Calculated properties

An O atom (bonded to 2 In and 1 Ga; 3.84 Å from the defect) at interstitial H (charge -1; as a hydroxyl; nearest metals Zn at 2.5 Å, Zn at 2.5 Å, Zn at 2.6 Å, In at 2.7 Å and In at 2.7 Å) in amorphous In-Ga-Zn oxide (In:Ga:Zn = 2:1:3) was studied in HSE06 on r²SCAN geometries (remark: such values missed their lab check; a learned potential made the glass; metals trap two of the electrons, and in HSE06 such forms are almost never as stable as charge +1; includes a lasting rearrangement of the glass; the sign means little, as η is near 1), where its electric quadrupole coupling constant C_Q of the O-17 nucleus equals 4.91 MHz.